Simulation summary

When a neutral Li interstitial in Na5H4F in R-3m (40-atom cell) is calculated with DFT-r2SCAN, the maximum atomic displacement in the host lattice is 0.523 Å.

When Y2Pd3AuZn10 in Cm, #8 is calculated with DFT-PBEsol, the cell volume per atom is 16.7 Å³/atom.

When orthorhombic NiGe in Pnma is calculated with DFT-HSE06, the theoretical E_g is 0.00 eV.

We ran rev-vdW-DF2 on MgLaRu in P31m and found that its DOS within ~0.4 eV of E_F is 0.624 states/eV per atom.

When the Ta4Ir5Zn (101) surface in P4/mmm, #123 (11.4 Å thick layer) is calculated with DFT-r2SCAN, the E_vac − E_F is 4.31 eV.

When the Ru_Ir defect in Y4IrIn in F-43m, #216 (1 of 4 replaced) is calculated with DFT-PBEsol, the DOS within ~0.4 eV of E_F is 0.833 states/eV per atom.

We ran DFT-r2SCAN on BaCa2Mg2In2 in R-3m, #166 and found that its lattice parameter a is 5.138 Å and its lattice constant c is 30.44 Å.

We ran HSEsol on Ag4In in R-3m, #166 (remark: doubtful) and found that its DOS within ~0.2 eV of E_F is 0.233 states/eV per atom.